Simulation summary

Task: estimate the r2SCAN+rVV10 result for Co2AgAl in P-6m2, no. 187 (remark: doubtful: it includes the strain energy of another functional's geometry).
Answer: heat of formation 0.13 eV per atom

Task: estimate the r²SCAN result for TaNb3W4 in Pmmm, no. 47.
Answer: heat of formation -0.05 eV per atom